Simulation summary

formula & case & theory & remark & increase in infrared intensity per cell (equivalent single line of the same height) [km/mol] \\
\hline
β-Si3N4(0001) with NH2 and NH coverages of 6.0 and 6.0 nm⁻² & gain peak (mostly the N-H stretch of hydrogen-bonded NH2 bonded to Si) in the infrared difference spectrum (after less before, reacting groups only, field normal to the surface, 20 cm-1 line width) of the step N-H* + Hf(NEtMe)4 → N-Hf(NEtMe)3* + HNEtMe, lateral cell size 1.5 nm² & r2SCAN+rVV10 & not checked against measurements; the product may have lower forms & 69 \\
(0001)-oriented α-Al2O3 with a hydroxylated surface (15.3 bridging OH sites/nm²) & gain peak (mostly the antisymmetric deformation of CH3 bonded to N) in the infrared difference spectrum (after less before, reacting groups only, field normal to the surface, 20 cm-1 line width) of the step O-H* + SiMe2(NMe2)2 → O-SiMe2(NMe2)* + HNMe2, lateral cell size 1.4 nm² & r2SCAN+rVV10 & not checked against measurements; the product may have lower forms & 7.7 \\
(2×1)-reconstructed Si(100) surface with each dimer atom capped by a single H & gain peak (mostly the antisymmetric deformation of CH3 bonded to Si) in the infrared difference spectrum (after less before, reacting groups only, field normal to the surface, 20 cm-1 line width) of the step Si-H* + SiMe3(NMe2) → Si-SiMe3* + HNMe2, lateral cell size 1.2 nm² & r2SCAN+rVV10 & not checked against measurements; this method's intensities are noisy on Si and Ge, and weak ones by twofold or more; the product may have lower forms & 6.0 \\
hydroxylated (-111)-oriented monoclinic HfO2 surface with 2.3 × 10¹⁴ terminal and 2.3 × 10¹⁴ bridging OH per cm² & gain peak (mostly the O-H stretch of weakly hydrogen-bonded OH bonded to two Hf) in the infrared difference spectrum (after less before, reacting groups only, field normal to the surface, 20 cm-1 line width) of the step OH* + aniline → NHPh* + H2O, lateral cell size 1.3 nm² & r2SCAN+rVV10 & not checked against measurements; the product may have lower forms & 28 \\
bare AlN(10-10) & gain peak (mostly the antisymmetric deformation of CH3 bonded to N; the higher in wavenumber of 2 such) in the infrared difference spectrum (after less before, reacting groups only, field normal to the surface, 20 cm-1 line width) of the step SiMe3(NMe2) → SiMe3* + NMe2*, lateral cell size 0.9 nm² & r2SCAN+rVV10 & not checked against measurements; the product may have lower forms & 3.2 \\
amorphous SiO2 with 4.1 OH/nm² & gain peak (mostly the umbrella of CH3 bonded to Si) in the infrared difference spectrum (after less before, reacting groups only, field normal to the surface, 20 cm-1 line width) of the step O-H* + SiMe3Cl → O-SiMe2Cl* + CH4, lateral cell size 1.5 nm² & r2SCAN+rVV10 & not checked against measurements; one small patch, and a learned potential made the glass; the product may have lower forms & 24 \\
(2×1)-reconstructed Ge(100) surface with each dimer atom capped by a single H & gain peak (mostly the antisymmetric C-H stretch of CH3 bonded to N; the higher in wavenumber of 2 such) in the infrared difference spectrum (after less before, reacting groups only, field normal to the surface, 20 cm-1 line width) of the step Ge-H* + Hf(NMe2)4 → Ge-Hf(NMe2)3* + HNMe2, lateral cell size 1.3 nm² & r2SCAN+rVV10 & not checked against measurements; this method's intensities are noisy on Si and Ge, and weak ones by twofold or more; the product may have lower forms & 7.8 \\
H-terminated 4H-SiC(0001) (one H per surface Si atom) & gain peak (mostly the Si-H stretch of SiH bonded to three C; the lower in wavenumber of 2 such) in the infrared difference spectrum (after less before, reacting groups only, field normal to the surface, 20 cm-1 line width) of the step Si-H* + HfCl4 → Si-HfCl3* + HCl, lateral cell size 1.0 nm² & r2SCAN+rVV10 & not checked against measurements; the product may have lower forms & 110 \\
H-saturated Si0.5Ge0.5(100)-(2×1) with one H per dimerized surface atom & gain peak (mostly the antisymmetric deformation of CH3 bonded to Si) in the infrared difference spectrum (after less before, reacting groups only, field normal to the surface, 20 cm-1 line width) of the step Si-H* + SiMe3(NMe2) → Si-SiMe3* + HNMe2, lateral cell size 1.2 nm² & r2SCAN+rVV10 & not checked against measurements; this method's intensities are noisy on Si and Ge, and weak ones by twofold or more; one random arrangement of the alloy; the product may have lower forms & 8.9 \\
diamond(111), with one H on each top C atom & gain peak (mostly the symmetric C-H stretch of CH3 bonded to Si) in the infrared difference spectrum (after less before, reacting groups only, field normal to the surface, 20 cm-1 line width) of the step C-H* + SiMe3(NMe2) → C-SiMe3* + HNMe2, 0.9 nm² cell & r2SCAN+rVV10 & not checked against measurements; the product may have lower forms & 17 \\